r2SCAN meta-GGA predicts that orthorhombic NiIr5 (space group Pmmn) has a log-log slope of magnetic moment versus volume of 19.3 and a hydrostatic bulk modulus of 343 GPa.
r2SCAN meta-GGA predicts that hexagonal Zr2VB6 (space group P6/mmm) has a log-log slope of magnetic moment versus volume of 2.63 and a hydrostatic bulk modulus of 241 GPa.
r2SCAN meta-GGA predicts that Ba2SrNbO6 (space group P21/c) has a log-log slope of magnetic moment versus volume of 0.28 and a hydrostatic bulk modulus of 102 GPa.
r2SCAN meta-GGA predicts that orthorhombic Ti3AuAl2 (space group Cmmm) has a log-log slope of magnetic moment versus volume of 0.93 and a hydrostatic bulk modulus of 128 GPa.
r2SCAN+U gives cubic Mn2Rh2O7 (space group Fd-3m) a log-log slope of magnetic moment versus volume of 0.71 and a hydrostatic bulk modulus of 166 GPa.
r2SCAN meta-GGA predicts that Y7Te (space group Cmcm) has a log-log slope of magnetic moment versus volume of 1.08 and a hydrostatic bulk modulus of 45.6 GPa.
r2SCAN meta-GGA gives orthorhombic YCoZn2 (space group Cmcm) a log-log slope of magnetic moment versus volume of 1.98 and a hydrostatic bulk modulus of 75.8 GPa.
r2SCAN meta-GGA predicts that tetragonal ordered Hf0.2Ti0.8Mn (space group P4/mmm) has a log-log slope of magnetic moment versus volume of 2.80 and a hydrostatic bulk modulus of 78.2 GPa.
r2SCAN meta-GGA predicts that tetragonal FeNi2Cu (space group I4/mmm) has a log-log slope of magnetic moment versus volume of 0.42 and a hydrostatic bulk modulus of 196 GPa.
r2SCAN meta-GGA gives tetragonal EuFe2Si2 (space group I4/mmm) a log-log slope of magnetic moment versus volume of 0.63 and a hydrostatic bulk modulus of 90.4 GPa.
r2SCAN meta-GGA predicts that Mn2FeGa (space group P4/mmm) has a log-log slope of magnetic moment versus volume of 0.94 and a hydrostatic bulk modulus of 97.2 GPa.
r2SCAN meta-GGA gives orthorhombic La2FeSn4 (space group Amm2) a log-log slope of magnetic moment versus volume of 0.61 and a hydrostatic bulk modulus of 58.9 GPa.
r2SCAN meta-GGA gives cubic La21Mn8C12Bi7 (space group Fm-3m) a log-log slope of magnetic moment versus volume of 1.60 and a hydrostatic bulk modulus of 54.8 GPa.
r2SCAN meta-GGA predicts that CrNi2Pt3 (space group Cmmm) has a log-log slope of magnetic moment versus volume of 2.02 and a hydrostatic bulk modulus of 204 GPa.
r2SCAN meta-GGA gives tetragonal LaCoN (space group P4_2/mmc) a log-log slope of magnetic moment versus volume of 1.29 and a hydrostatic bulk modulus of 129 GPa.
r2SCAN meta-GGA predicts that cubic Nb6InSb (space group Pm-3) has a log-log slope of magnetic moment versus volume of 3.50 and a hydrostatic bulk modulus of 170 GPa.
r2SCAN meta-GGA predicts that orthorhombic K3(CO3)2 (space group Pnnm) has a log-log slope of magnetic moment versus volume of 0.05 and a hydrostatic bulk modulus of 26.4 GPa.
r2SCAN meta-GGA predicts that rhombohedral Sr4AuO6 (space group R-3c) has a log-log slope of magnetic moment versus volume of 0.07 and a hydrostatic bulk modulus of 98.3 GPa.
r2SCAN meta-GGA predicts that orthorhombic Ni5Al (space group Cmmm) has a log-log slope of magnetic moment versus volume of 1.38 and a hydrostatic bulk modulus of 205 GPa.
r2SCAN meta-GGA gives orthorhombic Nb4VMo3 (space group Pmmm) a log-log slope of magnetic moment versus volume of 4.54 and a hydrostatic bulk modulus of 195 GPa.
r2SCAN meta-GGA gives hexagonal CeRh6Ge4 (space group P-6m2) a log-log slope of magnetic moment versus volume of 2.22 and a hydrostatic bulk modulus of 189 GPa.
r2SCAN meta-GGA gives cubic ordered Zr0.5Ti0.5Fe2 (space group F-43m) a log-log slope of magnetic moment versus volume of 1.09 and a hydrostatic bulk modulus of 142 GPa.
r2SCAN meta-GGA predicts that tetragonal MnPt9Ga2 (space group P4/mmm) has a log-log slope of magnetic moment versus volume of 0.60 and a hydrostatic bulk modulus of 234 GPa.
r2SCAN meta-GGA gives hexagonal GdZnTl (space group P6_3/mmc) a log-log slope of magnetic moment versus volume of -0.03 and a hydrostatic bulk modulus of 65.6 GPa.